DFT results

YMg2Pt3 (P4/mmm) was studied in r²SCAN, where its reflectivity for light of wavelength 450 nm equals 57 %, its reflectivity for light of wavelength 550 nm equals 63 %, its reflectivity for light of wavelength 633 nm equals 67 % and its reflectivity for light of wavelength 650 nm equals 68 %.
Within r²SCAN, Y2Au2Sn3 (#63) is found to have a reflectivity for light of wavelength 450 nm of 58 %, a reflectivity for light of wavelength 550 nm of 61 %, a reflectivity for light of wavelength 633 nm of 64 % and a reflectivity for light of wavelength 650 nm of 64 %.
Within r²SCAN, CuAl (Pm-3m) is found to have a reflectivity for light of wavelength 450 nm of 78 %, a reflectivity for light of wavelength 550 nm of 78 %, a reflectivity for light of wavelength 633 nm of 75 % and a reflectivity for light of wavelength 650 nm of 75 %.
Within r²SCAN, Ti5VC5 (#12) is found to have a reflectivity for light of wavelength 450 nm of 46 %, a reflectivity for light of wavelength 550 nm of 46 %, a reflectivity for light of wavelength 633 nm of 50 % and a reflectivity for light of wavelength 650 nm of 51 %.
Within r²SCAN, Pd5Te (#12) is found to have a reflectivity for light of wavelength 450 nm of 52 %, a reflectivity for light of wavelength 550 nm of 56 %, a reflectivity for light of wavelength 633 nm of 62 % and a reflectivity for light of wavelength 650 nm of 62 %.
Zr3Ir2PdIn2Al (#38) was studied in r²SCAN, where its reflectivity for light of wavelength 450 nm equals 52 %, its reflectivity for light of wavelength 550 nm equals 54 %, its reflectivity for light of wavelength 633 nm equals 54 % and its reflectivity for light of wavelength 650 nm equals 54 %.
ZrPd2Pt5 (#69) was studied in r²SCAN, where its reflectivity for light of wavelength 450 nm equals 65 %, its reflectivity for light of wavelength 550 nm equals 69 %, its reflectivity for light of wavelength 633 nm equals 68 % and its reflectivity for light of wavelength 650 nm equals 68 %.
Within r²SCAN, Y2NiGe (#11) is found to have a reflectivity for light of wavelength 450 nm of 43 %, a reflectivity for light of wavelength 550 nm of 52 %, a reflectivity for light of wavelength 633 nm of 49 % and a reflectivity for light of wavelength 650 nm of 49 %.
Within r²SCAN, Mg6InGa2 (#71) is found to have a reflectivity for light of wavelength 450 nm of 79 %, a reflectivity for light of wavelength 550 nm of 77 %, a reflectivity for light of wavelength 633 nm of 75 % and a reflectivity for light of wavelength 650 nm of 75 %.
CoCu2Al3 (#123) was studied in r²SCAN, where its reflectivity for light of wavelength 450 nm equals 59 %, its reflectivity for light of wavelength 550 nm equals 57 %, its reflectivity for light of wavelength 633 nm equals 59 % and its reflectivity for light of wavelength 650 nm equals 59 %.
Y2Pt2Ga (#71) was studied in r²SCAN, where its reflectivity for light of wavelength 450 nm equals 37 %, its reflectivity for light of wavelength 550 nm equals 52 %, its reflectivity for light of wavelength 633 nm equals 58 % and its reflectivity for light of wavelength 650 nm equals 59 %.
La5YAg6 (#65) was studied in r²SCAN, where its reflectivity for light of wavelength 450 nm equals 45 %, its reflectivity for light of wavelength 550 nm equals 46 %, its reflectivity for light of wavelength 633 nm equals 51 % and its reflectivity for light of wavelength 650 nm equals 53 %.
Hf2Rh5As (#55) was studied in r²SCAN, where its reflectivity for light of wavelength 450 nm equals 52 %, its reflectivity for light of wavelength 550 nm equals 54 %, its reflectivity for light of wavelength 633 nm equals 54 % and its reflectivity for light of wavelength 650 nm equals 54 %.
Within r²SCAN, TaV3Ga2 (#12) is found to have a reflectivity for light of wavelength 450 nm of 53 %, a reflectivity for light of wavelength 550 nm of 54 %, a reflectivity for light of wavelength 633 nm of 54 % and a reflectivity for light of wavelength 650 nm of 54 %.
CaLaPdPt (F-43m) was studied in r²SCAN, where its reflectivity for light of wavelength 450 nm equals 40 %, its reflectivity for light of wavelength 550 nm equals 52 %, its reflectivity for light of wavelength 633 nm equals 47 % and its reflectivity for light of wavelength 650 nm equals 47 %.
Within r²SCAN, D022 NbAl3 is found to have a reflectivity for light of wavelength 450 nm of 56 %, a reflectivity for light of wavelength 550 nm of 52 %, a reflectivity for light of wavelength 633 nm of 54 % and a reflectivity for light of wavelength 650 nm of 55 %.